Relaxed structures from a DFT study of these cases:
- an O vacancy with added 2 F near the interface of amorphous SiO2 on amorphous InGaZnO4
- an O vacancy near the interface of amorphous SiO2 on amorphous InGaZnO4

They can include metastable forms and reference structures, such as a clean host or a free molecule. Learned potentials proposed many of the starting structures, and made any amorphous part.

A periodic cell (F2Ga20In20O149Si35Zn20, charge +3, net moment 1 μB), relaxed in r2SCAN:
246
Lattice="11 0 0 0 11 0 0 0 26.3236" pbc="T T T"
O 7.69 9.955 0.094
O 4.84 10.297 0.135
O 6.764 1.913 0.354
O 1.571 7.531 0.511
Zn 8.958 2.027 0.63
O 4.708 3.759 0.622
Zn 0.467 5.867 0.589
Ga 6.461 0.178 0.844
O 2.183 2.553 0.753
In 5.464 5.817 0.915
O 9.573 6.18 0.881
O 2.166 10.449 0.859
O 6.675 7.511 1.133
O 10.078 9.23 1.125
In 8.671 7.744 1.806
Ga 0.953 8.827 1.825
F 8.252 0.667 2.02
Zn 3.064 3.922 1.961
O 9.138 3.271 2.125
In 1.972 1.057 2.225
O 1.09 4.796 2.186
Zn 4.586 9.395 2.648
O 5.976 10.75 2.557
O 4.358 5.425 2.691
O 2.762 8.473 2.832
Ga 10.745 3.66 2.866
O 10.972 7.572 3.04
O 0.758 10.282 3.164
O 0.478 2.047 3.339
Zn 7.952 2.354 3.298
O 6.1 2.834 3.271
O 3.488 10.973 3.409
O 3.181 2.6 3.475
O 8.183 8.642 3.645
Zn 3.721 6.996 3.744
Ga 5.59 4.512 3.806
Zn 0.835 6.001 3.823
Zn 7.475 10.425 3.823
O 7.027 5.662 3.924
In 5.033 1.229 4.04
Ga 2.264 9.81 4.141
O 5.159 8.246 4.309
O 8.618 0.947 4.525
O 10.406 4.565 4.519
In 10.686 0.615 4.632
Zn 6.866 7.462 4.833
In 9.964 8.24 4.756
O 2.409 6.216 4.937
Ga 2.56 2.266 5.191
In 8.425 4.937 5.327
O 6.195 10.93 5.322
O 1.693 0.662 5.475
O 4.78 4.637 5.469
O 2.634 9.076 5.742
O 7.268 3.237 5.786
O 8.573 6.993 5.804
O 10.511 9.905 5.803
O 4.241 1.909 5.961
Zn 5.03 9.355 5.995
O 0.16 7.063 6.098
O 1.91 3.634 6.316
Ga 3.178 5.068 6.28
In 7.714 1.231 6.422
F 10.332 2.038 6.369
Zn 10.988 3.948 6.412
Ga 1.869 7.578 6.505
Ga 5.633 3.602 6.797
O 6.233 7.998 6.968
O 9.437 4.847 7.282
In 1.971 10.554 7.278
O 2.999 6.464 7.447
Ga 9.966 6.703 7.502
O 4.248 10.186 7.601
O 8.11 10.602 7.644
Ga 4.469 1.007 7.689
O 6.073 1.889 7.724
Zn 9.987 9.911 7.672
O 6.539 4.972 7.81
O 4.009 3.984 7.932
Ga 7.487 8.896 7.97
O 1.524 8.695 8.194
O 2.73 1.308 8.31
O 9.191 8.184 8.288
O 8.501 2.26 8.426
Zn 5.633 6.665 8.376
O 0.272 0.085 8.492
Ga 2.409 3.115 8.463
Zn 10.342 1.745 8.604
Ga 7.954 4.057 8.615
O 0.553 3.337 8.742
O 0.342 6.225 8.757
In 2.259 7.027 9.397
Ga 6.8 1.466 9.466
O 4.342 7.662 9.491
Ga 10.759 4.764 9.658
O 6.821 9.076 9.693
O 5.025 0.717 9.784
Zn 4.879 4.199 9.835
In 4.741 9.634 9.803
O 8.924 4.954 9.928
O 6.641 3.279 10.027
Zn 0.878 9.66 9.981
O 3.15 3.105 10.266
O 6.203 6.055 10.489
O 3.403 5.636 10.588
O 2.787 10.13 10.735
O 10.267 10.338 10.844
O 7.665 0.717 10.921
In 3.059 1.151 10.875
In 8.335 9.591 11.011
O 1.338 8.037 11.099
Ga 7.892 5.887 11.211
O 0.494 5.008 11.332
Ga 4.716 6.771 11.332
O 9.773 2.529 11.379
Zn 2.342 4.315 11.529
O 8.9 7.354 11.686
Ga 10.534 0.886 11.839
O 1.223 1.614 11.918
In 7.759 2.669 11.87
O 4.727 8.536 12.045
In 0.126 6.934 12.382
O 5.689 2.62 12.518
Zn 10.554 3.87 12.606
O 7.651 4.671 12.588
In 2.653 8.973 12.738
O 7.541 9.486 12.948
O 3.556 1.12 12.988
O 4.511 5.745 13.071
O 9.865 0.065 13.406
O 2.149 6.89 13.402
Si 5.025 1.48 13.518
O 2.395 4.18 13.453
Zn 8.491 7.886 13.622
Ga 5.71 9.158 13.571
O 5.877 0.139 13.682
O 10.223 5.52 13.656
O 10.386 8.421 13.699
O 1.325 10.238 13.739
In 5.984 4.405 13.849
Zn 7.867 0.185 13.914
In 1.819 2.006 13.939
Si 3.057 5.63 13.908
O 8.162 2.11 14.013
O 10.793 2.693 14.109
Si 10.801 9.919 14.151
O 6.575 7.675 14.397
O 4.024 9.204 14.51
O 5.057 2.627 14.691
Si 9.412 2.573 14.976
Si 9.749 5.469 15.209
O 8.636 6.67 15.409
O 9.044 4.052 15.519
O 3.412 5.626 15.48
O 6.369 5.262 15.593
Si 6.981 6.718 15.666
O 10.344 10.058 15.709
O 2.245 1.977 15.873
Si 3.998 9.643 16.099
O 9.681 1.571 16.202
O 0.022 5.669 16.153
O 5.332 10.549 16.256
O 7.852 10.786 16.367
O 2.689 10.469 16.528
Si 9.46 0.03 16.648
O 4.389 3.681 16.992
Si 3.573 5.068 17.004
Si 2.437 0.981 17.11
O 6.624 7.4 17.069
O 4.18 8.396 17.085
Si 6.471 0.147 17.216
O 6.246 1.744 17.345
O 2.077 4.867 17.607
Si 0.579 5.484 17.655
Si 4.917 2.491 17.94
Si 5.22 7.46 17.899
O 3.729 1.393 18.015
O 4.444 6.049 17.96
O 1.147 1.002 18.075
O 9.83 10.797 18.185
O 0.625 6.974 18.278
O 10.572 4.553 18.523
O 6.474 10.48 18.682
Si 10.872 0.739 19.018
O 10.033 2.088 19.316
O 5.694 8.053 19.334
O 5.317 3.082 19.39
O 2.633 8.105 19.607
Si 1.192 7.372 19.725
Si 10.305 3.595 19.801
Si 5.864 9.587 19.889
O 4.349 9.984 20.319
O 0.331 0.035 20.381
O 3.066 3.919 20.432
O 0.185 8.395 20.467
O 1.385 6.025 20.592
Si 4.654 3.824 20.653
O 9.079 4.133 20.746
O 0.597 3.536 20.753
O 5.157 5.356 20.823
Si 3.34 8.848 20.871
Si 1.765 4.557 21.12
O 6.741 9.767 21.225
Si 0.615 9.735 21.283
O 2.176 9.598 21.704
O 4.064 7.693 21.765
O 4.953 2.997 22.006
Si 5.001 6.408 22.039
Si 8.796 3.934 22.322
O 6.509 6.883 22.32
O 7.522 3.002 22.579
O 10.778 9.848 22.64
O 1.941 4.689 22.723
O 8.908 7.968 22.722
Si 6.713 10.328 22.766
O 6.055 0.804 22.865
Si 6.073 2.4 22.994
O 10.114 3.339 23.056
O 8.54 5.36 23.138
Si 7.838 6.864 23.181
O 8.284 10.517 23.16
O 4.396 5.59 23.334
Si 9.421 9.391 23.332
O 5.988 9.313 23.772
Si 2.959 5.079 23.904
O 5.721 2.877 24.507
Si 10.676 3.403 24.559
O 2.362 6.364 24.728
O 0.866 2.361 24.782
O 3.038 3.748 24.845
O 7.539 6.983 24.783
O 9.713 9.193 24.912
O 10.954 4.943 25.122
O 2.898 9.117 25.111
O 3.102 0.951 25.208
Si 2.348 2.395 25.458
O 9.364 3.266 25.544
In 8.684 5.348 25.577
In 6.154 8.505 25.613
Si 2.784 7.594 25.704
Si 3.252 10.488 25.948
Si 5.966 3.207 26.066
O 9.857 0.592 26.157
O 6.896 4.564 26.238
O 4.321 7.272 26.204
Si 9.364 10.073 26.222

A periodic cell (F2Ga20In20O149Si35Zn20, charge +4), relaxed in r2SCAN:
246
Lattice="11 0 0 0 11 0 0 0 26.3236" pbc="T T T"
O 6.857 4.587 0.013
O 7.615 9.953 0.06
O 4.756 10.295 0.164
O 6.67 1.921 0.362
O 1.507 7.559 0.513
Zn 8.962 2.032 0.607
O 4.634 3.791 0.578
Zn 0.412 5.863 0.587
Ga 6.403 0.188 0.809
O 2.186 2.519 0.776
O 2.072 10.407 0.847
In 5.381 5.837 0.91
O 9.502 6.195 0.968
O 6.494 7.608 1.21
O 9.949 9.214 1.159
Ga 0.786 8.875 1.72
In 8.501 7.726 1.817
F 8.227 0.688 1.975
Zn 3.071 3.894 1.966
O 9.157 3.273 2.098
In 1.99 1.026 2.237
O 1.109 4.785 2.168
O 6.028 10.7 2.545
Zn 4.718 9.31 2.568
O 4.399 5.373 2.723
Ga 10.774 3.643 2.847
O 3.026 8.371 2.774
O 0.113 7.587 3.051
O 0.82 10.213 3.158
O 0.447 1.994 3.271
Zn 7.979 2.352 3.282
O 6.12 2.8 3.264
O 3.53 10.927 3.351
O 3.183 2.564 3.485
O 8.208 8.63 3.679
Ga 5.661 4.487 3.817
Zn 0.928 5.982 3.795
Zn 3.853 6.935 3.812
Zn 7.533 10.428 3.816
O 7.073 5.668 3.95
In 5.044 1.2 4.039
Ga 2.367 9.651 4.008
O 5.252 8.228 4.343
O 8.663 0.94 4.492
O 10.467 4.548 4.504
In 10.743 0.598 4.635
In 10.039 8.22 4.728
O 2.475 6.2 4.945
Zn 6.934 7.449 4.949
Ga 2.61 2.275 5.225
In 8.495 4.921 5.321
O 6.256 10.923 5.294
O 1.7 0.713 5.497
O 4.831 4.614 5.474
O 2.643 9.076 5.688
O 7.323 3.23 5.756
O 8.662 6.975 5.804
O 10.484 9.905 5.791
O 4.285 1.882 5.964
Zn 5.086 9.356 5.991
O 0.224 7.061 6.094
O 1.964 3.645 6.345
Ga 3.242 5.062 6.305
In 7.782 1.234 6.405
F 10.354 2.046 6.352
Zn 0.047 3.95 6.405
Ga 1.93 7.577 6.494
Ga 5.7 3.597 6.803
O 6.282 7.979 6.962
In 2.027 10.562 7.239
O 9.5 4.84 7.285
O 3.072 6.481 7.446
Ga 10.015 6.709 7.486
O 4.28 10.18 7.566
Ga 4.526 0.999 7.713
O 6.135 1.882 7.697
Zn 10.007 9.923 7.662
O 8.114 10.614 7.677
O 6.612 4.981 7.785
O 4.075 3.989 7.95
Ga 7.526 8.885 7.974
O 1.59 8.708 8.178
O 2.782 1.309 8.327
O 9.237 8.192 8.281
O 8.572 2.247 8.4
Zn 5.648 6.633 8.37
O 0.317 0.073 8.476
Ga 2.474 3.119 8.484
Zn 10.418 1.754 8.587
Ga 8.014 4.048 8.606
O 0.615 3.339 8.769
O 0.381 6.235 8.754
Ga 6.9 1.423 9.424
In 2.29 7.04 9.391
O 4.389 7.645 9.491
O 5.1 0.69 9.742
Ga 10.79 4.776 9.652
O 6.861 9.024 9.697
In 4.785 9.614 9.807
Zn 4.965 4.17 9.875
O 8.954 4.957 9.934
Zn 0.93 9.676 9.949
O 6.729 3.247 9.971
O 3.229 3.116 10.287
O 6.178 5.966 10.504
O 3.37 5.669 10.613
O 2.831 10.137 10.728
O 10.329 10.331 10.841
O 7.749 0.675 10.897
In 3.138 1.156 10.89
In 8.402 9.542 10.987
O 1.343 8.061 11.088
Ga 7.884 5.844 11.229
O 0.504 5.005 11.339
O 9.794 2.522 11.386
Ga 4.722 6.742 11.364
Zn 2.353 4.311 11.525
O 8.879 7.335 11.687
Ga 10.583 0.889 11.829
In 7.761 2.66 11.845
O 1.268 1.631 11.908
O 4.742 8.524 12.044
O 5.716 2.546 12.405
In 0.149 6.933 12.379
Zn 10.557 3.866 12.607
O 7.636 4.641 12.613
In 2.666 8.991 12.728
O 7.569 9.474 12.932
O 3.581 1.086 12.999
O 4.524 5.722 13.088
O 9.862 0.056 13.374
O 2.163 6.903 13.386
Si 5.058 1.517 13.52
O 2.392 4.193 13.456
O 5.912 0.138 13.645
O 10.225 5.515 13.642
Zn 8.48 7.867 13.628
Ga 5.706 9.183 13.565
O 10.369 8.413 13.68
O 1.308 10.226 13.729
Zn 7.879 0.203 13.793
In 1.887 2.049 13.937
In 5.935 4.261 13.872
Si 3.065 5.642 13.911
O 8.177 2.094 14.01
O 10.811 2.677 14.097
Si 10.786 9.909 14.145
O 6.573 7.697 14.381
O 4.027 9.237 14.507
O 4.994 2.567 14.737
Si 9.433 2.557 14.973
Si 9.738 5.46 15.193
O 8.61 6.655 15.376
O 9.048 4.037 15.503
O 6.338 5.261 15.55
O 3.379 5.661 15.49
Si 6.953 6.71 15.64
O 10.303 10.044 15.691
O 2.128 2.031 15.916
O 10.998 5.687 16.143
Si 4.001 9.702 16.091
O 9.702 1.559 16.198
O 5.327 10.613 16.25
O 7.842 10.8 16.417
O 2.684 10.532 16.499
Si 9.448 0.024 16.654
O 4.391 3.758 17.033
Si 3.536 5.117 17.02
O 6.592 7.392 17.043
Si 2.419 1.019 17.129
O 4.179 8.466 17.093
Si 6.46 0.196 17.232
O 6.257 1.796 17.37
O 2.043 4.898 17.616
Si 0.54 5.504 17.652
Si 4.926 2.547 17.943
Si 5.204 7.504 17.896
O 3.727 1.453 17.989
O 4.388 6.117 17.974
O 1.165 1.012 18.137
O 9.855 10.788 18.181
O 0.57 6.995 18.274
O 10.534 4.563 18.505
O 6.417 10.533 18.703
Si 10.85 0.754 19.036
O 9.998 2.101 19.298
O 5.691 8.088 19.328
O 5.304 3.118 19.407
O 2.578 8.113 19.613
Si 1.13 7.388 19.726
Si 10.281 3.608 19.79
Si 5.818 9.62 19.896
O 4.296 9.986 20.326
O 0.285 0.066 20.415
O 3.063 4.001 20.443
O 0.128 8.422 20.459
O 1.305 6.04 20.593
O 0.598 3.523 20.708
Si 4.647 3.865 20.669
O 9.077 4.16 20.749
O 5.186 5.384 20.862
Si 3.285 8.851 20.879
Si 1.725 4.578 21.115
O 6.684 9.803 21.244
Si 0.563 9.746 21.295
O 2.123 9.603 21.715
O 4.007 7.695 21.77
O 4.933 3.014 22.01
Si 4.949 6.422 22.077
Si 8.781 3.95 22.324
O 6.423 6.945 22.437
O 7.522 2.981 22.532
O 10.716 9.848 22.648
O 1.87 4.697 22.719
O 8.854 7.95 22.763
Si 6.659 10.359 22.782
O 6.02 0.836 22.912
Si 6.069 2.438 22.993
O 10.116 3.409 23.064
O 8.45 5.351 23.152
Si 7.785 6.853 23.245
O 8.225 10.494 23.209
O 4.314 5.588 23.345
Si 9.374 9.373 23.354
O 5.886 9.362 23.784
Si 2.878 5.065 23.909
O 5.741 2.968 24.495
Si 10.566 3.436 24.616
O 2.962 3.716 24.828
O 2.287 6.342 24.753
O 0.75 2.381 24.878
O 7.508 6.979 24.858
O 9.688 9.175 24.933
O 2.837 9.108 25.089
O 3.003 0.929 25.2
O 10.852 4.955 25.199
O 9.157 3.182 25.438
Si 2.264 2.384 25.471
In 8.672 5.302 25.639
In 6.073 8.498 25.599
Si 2.715 7.59 25.694
Si 3.168 10.473 25.938
Si 5.928 3.237 26.071
O 9.819 0.561 26.163
O 4.26 7.269 26.169
Si 9.289 10.065 26.221

A periodic cell (F2Ga20In20O149Si35Zn20), relaxed in r2SCAN:
246
Lattice="11 0 0 0 11 0 0 0 26.3236" pbc="T T T"
Si 9.323 10.083 0.139
O 4.763 10.292 0.117
O 7.633 9.964 0.19
O 6.737 1.891 0.419
O 9.753 0.546 0.534
O 1.538 7.47 0.53
O 4.658 3.747 0.581
Zn 0.456 5.763 0.621
Zn 8.844 2.162 0.674
O 2.168 2.545 0.741
Ga 6.308 0.158 0.764
O 2.097 10.463 0.803
In 5.417 5.792 0.927
O 9.552 6.008 1.026
O 6.667 7.454 1.176
O 9.999 9.012 1.186
Ga 0.875 8.683 1.934
Zn 2.984 3.91 2.001
In 8.654 7.547 1.971
In 1.892 1.02 2.182
O 9.037 3.223 2.27
O 1.045 4.754 2.264
O 6.099 10.804 2.532
O 4.304 5.409 2.677
Zn 4.642 9.393 2.683
O 2.654 8.448 2.834
Ga 10.681 3.628 2.938
O 0.731 10.256 3.119
O 6.024 2.863 3.181
O 10.876 7.5 3.16
O 0.456 2.019 3.345
O 3.503 10.926 3.282
O 3.153 2.552 3.451
Zn 7.867 2.481 3.583
Zn 3.634 6.995 3.722
O 8.143 8.54 3.725
Ga 5.554 4.525 3.787
In 5.001 1.234 3.962
O 7.033 5.617 3.956
Zn 0.73 5.944 4
Zn 7.368 10.263 4.009
Ga 2.251 9.839 4.139
O 5.121 8.214 4.202
O 8.584 0.817 4.343
In 10.663 0.535 4.576
O 10.353 4.491 4.603
O 2.414 6.145 4.942
Zn 6.796 7.383 4.899
In 9.896 8.255 4.901
Ga 2.574 2.24 5.184
O 6.02 10.922 5.281
O 1.779 0.593 5.364
O 4.78 4.595 5.454
In 8.37 4.916 5.45
O 7.307 3.06 5.63
O 2.706 9.01 5.693
O 10.853 9.838 5.797
O 4.294 1.949 5.936
O 8.587 6.946 5.93
Zn 4.937 9.264 5.956
O 0.191 7.001 6.105
F 10.267 1.892 6.264
O 1.89 3.581 6.292
Ga 3.18 5.003 6.287
In 7.771 1.062 6.418
Zn 10.948 3.776 6.51
Ga 1.9 7.544 6.513
O 8.213 10.004 6.54
Ga 5.612 3.449 6.722
O 6.125 7.84 6.871
In 1.924 10.491 7.216
O 9.45 4.777 7.324
O 3.017 6.394 7.449
Ga 9.996 6.644 7.522
Ga 4.476 0.928 7.647
O 6.597 4.868 7.616
Zn 10.003 9.841 7.607
O 4.218 10.119 7.586
O 6.134 1.722 7.689
Ga 7.512 8.748 7.717
O 4.015 3.891 7.912
O 2.727 1.254 8.152
O 1.566 8.614 8.164
O 8.507 2.232 8.328
Zn 5.629 6.579 8.346
O 9.203 8.122 8.327
Ga 2.39 3.013 8.448
O 0.305 0.012 8.477
Ga 7.946 3.998 8.576
O 0.521 3.232 8.692
Zn 10.254 1.579 8.83
O 0.36 6.129 8.764
F 8.668 10.845 8.875
In 2.271 6.944 9.403
O 6.793 9.126 9.399
Ga 6.751 1.423 9.531
O 4.327 7.593 9.492
Ga 10.762 4.659 9.655
In 4.725 9.575 9.716
O 4.989 0.683 9.754
Zn 4.824 4.087 9.835
O 6.62 3.281 9.911
O 8.925 4.83 9.938
Zn 0.933 9.638 9.978
O 3.105 3 10.235
O 6.278 6.104 10.389
O 3.487 5.519 10.571
In 8.386 9.652 10.685
O 2.821 10.104 10.749
O 10.375 10.292 10.941
O 7.605 0.756 11.037
In 3.162 1.103 11.017
O 1.385 7.968 11.078
Ga 7.927 5.867 11.178
O 9.825 2.454 11.293
O 0.546 4.945 11.3
Ga 4.768 6.714 11.304
Zn 2.376 4.244 11.532
O 9.015 7.274 11.59
In 7.779 2.764 11.799
Ga 10.63 0.858 11.891
O 1.302 1.615 11.998
O 4.736 8.481 12.02
In 0.127 6.888 12.342
O 5.714 2.553 12.361
Zn 10.621 3.789 12.575
O 7.598 4.706 12.577
O 7.513 9.432 12.588
In 2.682 8.917 12.724
O 3.626 1.119 13.087
O 4.56 5.729 13.069
Zn 7.892 0.236 13.328
O 9.899 0.045 13.432
O 2.172 6.863 13.395
Zn 8.491 7.95 13.428
Si 5.141 1.548 13.541
O 2.455 4.169 13.46
Ga 5.759 9.209 13.47
O 5.952 0.132 13.623
O 10.253 5.455 13.625
O 10.372 8.371 13.683
O 1.339 10.138 13.745
O 8.224 2.107 13.903
In 5.953 4.234 13.901
Si 3.111 5.63 13.895
In 1.93 2.054 14.017
O 10.848 2.64 14.099
Si 10.806 9.86 14.15
O 6.718 7.83 14.379
O 4.091 9.23 14.486
O 5.135 2.529 14.801
Si 9.441 2.513 14.921
Si 9.754 5.423 15.168
O 8.671 6.624 15.412
O 9.07 3.993 15.487
O 6.328 5.37 15.501
O 3.415 5.643 15.482
Si 7.031 6.776 15.6
O 10.356 9.992 15.713
O 2.107 2.072 15.993
O 0.033 5.628 16.126
Si 4.062 9.718 16.053
O 9.678 1.515 16.164
O 5.381 10.622 16.268
O 2.749 10.559 16.462
O 7.891 10.714 16.556
Si 9.486 10.982 16.649
Si 3.601 5.127 17.014
O 6.653 7.451 17.018
Si 2.485 1.03 17.135
O 4.421 3.759 17.069
O 4.209 8.485 17.077
Si 6.506 0.19 17.261
O 6.335 1.797 17.396
O 2.104 4.953 17.636
Si 0.579 5.49 17.628
Si 5.26 7.53 17.85
Si 4.985 2.538 17.936
O 3.808 1.429 18
O 4.461 6.137 17.951
O 1.293 0.955 18.223
O 9.963 10.763 18.17
O 0.548 6.983 18.271
O 10.606 4.529 18.506
O 6.402 10.573 18.759
Si 10.943 0.709 19.043
O 10.087 2.06 19.304
O 5.722 8.094 19.309
O 5.367 3.093 19.42
O 2.58 8.088 19.607
Si 1.128 7.373 19.714
Si 10.359 3.567 19.781
Si 5.832 9.611 19.912
O 3.139 4.041 20.434
O 4.305 9.952 20.353
O 0.308 0.026 20.453
O 0.138 8.393 20.488
O 1.31 6.024 20.577
O 0.675 3.501 20.71
Si 4.718 3.852 20.67
O 9.136 4.108 20.725
O 5.302 5.354 20.88
Si 3.31 8.798 20.875
Si 1.784 4.582 21.1
Si 0.595 9.712 21.328
O 6.691 9.755 21.27
O 4.052 7.636 21.746
O 2.156 9.531 21.737
O 4.962 3.006 22.028
Si 5.036 6.399 22.083
Si 8.831 3.952 22.306
O 6.495 6.966 22.443
O 7.543 3.019 22.55
O 1.944 4.729 22.696
O 10.803 9.834 22.71
Si 6.725 10.348 22.795
O 6.055 0.82 22.878
O 8.915 8.03 22.895
Si 6.104 2.419 23.002
O 10.158 3.404 23.047
O 8.543 5.395 23.059
O 8.304 10.59 23.117
O 4.401 5.561 23.349
Si 7.862 6.874 23.255
Si 9.429 9.485 23.433
Si 2.942 5.069 23.904
O 6.06 9.36 23.869
O 5.777 2.873 24.528
Si 10.585 3.419 24.615
O 2.382 6.356 24.733
O 0.765 2.338 24.839
O 2.987 3.708 24.798
O 7.58 6.916 24.862
O 9.723 9.473 25.015
O 2.85 9.089 25.104
O 3.039 0.941 25.153
O 10.924 4.915 25.2
Si 2.276 2.381 25.446
O 9.164 3.149 25.388
In 8.721 5.259 25.653
Si 2.754 7.577 25.733
In 6.197 8.45 25.671
Si 3.171 10.484 25.918
Si 5.958 3.203 26.1
O 4.305 7.284 26.23
O 6.892 4.54 26.319

A periodic cell (F2Ga20In20O149Si35Zn20), relaxed in r2SCAN:
246
Lattice="11 0 0 0 11 0 0 0 26.3236" pbc="T T T"
O 6.939 4.572 0.029
Si 9.335 10.118 0.056
O 4.748 10.34 0.13
O 7.647 10.027 0.168
O 9.818 0.593 0.311
O 6.762 1.93 0.407
Zn 8.913 2.192 0.545
Zn 0.53 5.814 0.522
O 1.611 7.522 0.519
O 4.681 3.802 0.563
Ga 6.308 0.2 0.741
O 2.162 2.526 0.684
O 2.069 10.443 0.78
In 5.512 5.84 0.993
O 9.635 6.061 0.992
O 10.046 9.122 1.143
O 6.783 7.49 1.152
Ga 0.975 8.854 1.84
Zn 3.061 3.947 1.895
In 8.777 7.62 1.949
O 1.179 4.798 2.123
In 1.918 1.075 2.167
O 9.232 3.162 2.156
O 6.11 10.841 2.511
O 4.39 5.446 2.708
Zn 4.627 9.453 2.653
O 2.728 8.539 2.831
Ga 10.774 3.751 2.936
O 10.978 7.66 3.058
O 0.764 10.39 3.1
O 3.531 0.003 3.248
O 6.162 2.891 3.183
O 3.252 2.607 3.342
Zn 8.011 2.405 3.426
O 0.631 2.185 3.531
Zn 0.937 6.107 3.73
Zn 3.745 7.063 3.716
O 8.204 8.559 3.724
In 5.038 1.307 3.928
Ga 5.6 4.511 3.86
O 7.057 5.638 3.95
Zn 7.329 10.241 3.96
Ga 2.279 9.94 4.15
O 5.203 8.296 4.207
O 8.556 0.717 4.349
O 10.514 4.918 4.384
In 10.653 0.635 4.617
O 2.442 6.314 4.907
Zn 6.857 7.403 4.904
In 9.989 8.21 4.851
Ga 2.453 2.298 5.005
F 9.294 2.963 4.962
O 1.837 0.566 5.329
O 6.035 10.969 5.301
In 8.389 4.896 5.395
O 4.741 4.729 5.479
O 2.704 9.08 5.705
O 4.205 2.021 5.813
O 7.001 3.196 5.779
O 10.708 9.902 5.799
O 8.61 6.961 5.904
Zn 4.938 9.268 5.968
O 1.86 3.67 6.106
Zn 10.94 3.912 6.187
Ga 3.091 5.072 6.211
O 0.207 7.11 6.176
In 7.634 1.239 6.384
F 10.806 1.847 6.462
Ga 1.919 7.614 6.524
Ga 5.504 3.606 6.823
O 6.162 7.912 6.902
O 9.498 4.788 7.247
O 8.141 10.418 7.233
In 1.85 10.543 7.229
Ga 4.392 0.942 7.332
O 2.98 6.412 7.446
Ga 9.967 6.665 7.507
Zn 9.975 9.874 7.641
O 4.248 10.148 7.595
O 5.97 1.725 7.79
O 6.538 4.939 7.786
Ga 7.468 8.815 7.837
O 3.954 3.938 7.95
O 2.741 1.267 8.127
O 8.566 2.242 8.147
O 1.605 8.676 8.204
O 9.174 8.161 8.319
Zn 5.619 6.612 8.373
O 0.237 0.015 8.531
Zn 10.367 1.725 8.534
Ga 2.436 3.005 8.564
Ga 7.93 3.941 8.567
O 0.61 3.271 8.806
O 0.309 6.195 8.801
In 2.248 6.945 9.406
O 4.326 7.593 9.504
O 6.78 9.118 9.531
Ga 6.484 1.377 9.58
Ga 10.76 4.692 9.652
In 4.651 9.581 9.731
O 6.631 3.223 9.935
Zn 4.864 4.147 9.884
O 8.912 4.819 9.9
Zn 0.894 9.609 10.008
O 4.911 0.584 10.091
O 3.169 2.984 10.322
O 6.216 6.014 10.479
O 3.43 5.544 10.601
O 7.712 0.686 10.735
In 8.321 9.597 10.836
O 2.731 10.067 10.806
O 10.288 10.259 10.913
In 3.112 1.069 11.114
O 1.341 7.934 11.097
Ga 7.9 5.775 11.199
O 0.503 4.933 11.332
O 9.783 2.437 11.393
Ga 4.732 6.7 11.355
Zn 2.336 4.239 11.548
O 8.928 7.235 11.635
In 7.755 2.594 11.805
Ga 10.576 0.824 11.875
O 1.254 1.569 12.04
O 4.719 8.46 12.057
O 5.726 2.451 12.377
In 0.101 6.859 12.358
Zn 10.544 3.784 12.601
O 7.63 4.575 12.577
In 2.654 8.88 12.739
O 7.534 9.459 12.761
O 4.557 5.679 13.093
O 3.592 1.098 13.178
O 2.17 6.828 13.409
O 9.902 0.012 13.457
O 2.438 4.143 13.484
Zn 8.467 7.876 13.493
Ga 5.73 9.175 13.517
Si 5.12 1.511 13.59
O 10.204 5.45 13.645
O 5.932 0.1 13.703
Zn 7.902 0.151 13.742
O 10.353 8.341 13.704
O 1.336 10.09 13.789
In 5.985 4.196 13.899
Si 3.107 5.595 13.917
O 8.213 2.061 14.004
In 1.888 2.054 14.054
O 10.836 2.667 14.153
Si 10.804 9.825 14.174
O 6.657 7.752 14.395
O 4.068 9.187 14.522
O 5.146 2.526 14.821
Si 9.446 2.517 14.984
Si 9.74 5.42 15.194
O 8.648 6.617 15.434
O 9.064 3.994 15.549
O 6.335 5.303 15.534
O 3.415 5.627 15.504
Si 7.001 6.725 15.626
O 10.343 9.967 15.738
O 2.086 2.042 16.032
O 0.04 5.652 16.115
Si 4.041 9.679 16.082
O 9.716 1.51 16.216
O 5.364 10.583 16.295
O 2.733 10.523 16.492
O 7.881 10.742 16.476
Si 9.488 10.973 16.666
Si 3.594 5.107 17.031
O 6.639 7.415 17.04
O 4.39 3.726 17.089
O 4.198 8.454 17.114
Si 2.466 0.992 17.163
Si 6.501 0.172 17.253
O 6.314 1.772 17.408
O 2.095 4.954 17.649
Si 0.576 5.503 17.619
Si 5.253 7.5 17.88
O 3.79 1.396 18.029
Si 4.963 2.51 17.954
O 4.461 6.103 17.98
O 1.271 0.887 18.245
O 9.908 10.745 18.201
O 0.54 6.994 18.266
O 10.591 4.536 18.47
O 6.465 10.527 18.741
Si 10.909 0.695 19.057
O 10.081 2.066 19.278
O 5.731 8.072 19.331
O 5.355 3.069 19.432
O 2.578 8.104 19.581
Si 10.352 3.576 19.745
Si 1.129 7.385 19.704
Si 5.852 9.601 19.905
O 4.319 9.96 20.311
O 3.135 4.042 20.448
O 0.25 0.041 20.485
O 0.145 8.407 20.48
O 1.319 6.04 20.57
O 0.668 3.523 20.674
Si 4.715 3.851 20.673
O 9.115 4.117 20.663
Si 3.315 8.817 20.843
O 5.304 5.355 20.857
Si 1.776 4.593 21.096
Si 0.598 9.721 21.329
O 6.687 9.777 21.271
O 4.037 7.646 21.719
O 2.17 9.569 21.701
O 4.963 3.016 22.037
Si 5.024 6.409 22.051
Si 8.825 3.969 22.246
O 6.472 6.992 22.419
O 7.553 3.02 22.506
O 1.927 4.746 22.696
O 10.834 9.805 22.728
O 8.896 8.038 22.802
Si 6.743 10.373 22.793
O 6.07 0.842 22.904
Si 6.121 2.444 23.001
O 10.173 3.442 22.963
O 8.53 5.412 22.976
O 8.333 10.608 23.076
Si 7.857 6.88 23.195
O 4.396 5.561 23.31
Si 9.424 9.466 23.387
Si 2.957 5.054 23.89
O 6.094 9.384 23.875
O 5.822 2.934 24.522
Si 10.591 3.472 24.531
O 0.752 2.374 24.772
O 3.011 3.673 24.754
O 2.439 6.324 24.775
O 7.607 6.92 24.81
O 9.661 9.382 24.973
O 2.996 0.912 25.109
O 10.937 4.962 25.123
O 2.906 9.079 25.078
O 9.152 3.22 25.282
Si 2.256 2.365 25.391
In 8.753 5.31 25.647
Si 2.831 7.577 25.733
In 6.266 8.459 25.66
Si 3.168 10.478 25.898
Si 5.99 3.252 26.098
O 4.383 7.302 26.235
